Calculated properties

[HSE12s] Sc6SbSe5(010) slab (space group C2/m, #12), 17.4 Å slab: density of states within about 0.2 eV of the Fermi level = 0.407 states/eV per atom
[r2SCAN] Ca2TiO4 (space group Fddd, #70), neutral Ti-on-Ca antisite defect (Ti_Ca), supercell size: 28 atoms, reference: pure elements: defect formation energy = 2.64 eV
[WC] In2AlSb3 (space group P1), Si substituting for Sb (next to 3 Al, 1 In and 2 Sb), 1 in 18 (remark: doubtful: it includes the strain energy of another functional's geometry): substitution energy = 0.63 eV
[r2SCAN] trichromium dicarbide(110) slab (space group Cmcm, #63), 5.3 Å slab: surface energy = 2.97 J/m²
[r2SCAN] Ta2NbAl2, slab cut parallel to the (100) plane, film thickness ~14 Å, plane indexed on the ordered lattice, Zn replacing the outermost Al atoms: calculated band gap = 0.00 eV
[r2SCAN] TaNb3As2P2 (space group Cm): shortest distance between two atoms = 2.526 Å
[HSE06] Ba4BiTeO (space group Cmcm): density of states within about 0.4 eV of the Fermi level = 0.586 states/eV per atom
[r2SCAN] RbKTl2Cl4 (space group P2/m), neutral Cl interstitial, 32-atom cell, from the pure elements: defect formation energy = 0.82 eV
[r2SCAN] Sc5Ru4Au(110) slab (space group P4/mmm, #123), 4.5 Å slab: mean distance to the nearest neighbour = 2.598 Å, distance between the film's outermost nuclei = 3.408 Å, shortest distance between two atoms = 2.500 Å
[r²SCAN+rVV10] Ti3Cu3O (space group Fd-3m, #227), F-for-O substitution (F_O), 1 of 4 replaced: substitution energy = 2.33 eV
[r²SCAN+D3(BJ)] Ca3Mg4 (space group P63/m, #176): energy of formation = -0.01 eV per atom
[HSE06] RhPt(10-11) slab (space group R-3m, #166), 7.0 Å slab: calculated band gap = 0.00 eV
[HSE06] Zr2Ta6Rh (space group Immm): density of states within about 0.4 eV of the Fermi level = 0.867 states/eV per atom, energy of mixing from Zr8Rh and Ta8Rh in the I4/mmm structure = 120.2 meV/atom
[r2SCAN] Mn2IrCo2PdGa2 (space group P-4m2, #115): volume = 13.1 Å³ per atom
[PBEsol] Li3BrI2 (space group Imm2, #44): shear modulus (Hill average) = 5.30 GPa, Young's modulus (Hill average) = 14.43 GPa, Poisson's ratio (Hill average) = 0.362, longitudinal speed of sound in a polycrystal = 2.701 km/s, transverse speed of sound in a polycrystal = 1.254 km/s
[PBEsol] Mn3Ga2Al(100) slab (space group Cmmm, #65), 3.8 Å slab: net moment = 1.51 μB per atom